Calculated properties

With rVV10, we obtain for CuFePb (P4/nmm) (constrained to the CuFeSb lattice) a magnetic moment per atom of 0.72 μB/atom.